DFT results

compound	space group	case	theory	longest distance from Ge to its first shell of neighbours [Å]	mean transverse strain [%]
Sn₂Si₂CGe₃	Amm2	-4.5% uniaxial strain along [001]	r²SCAN	2.574	1.470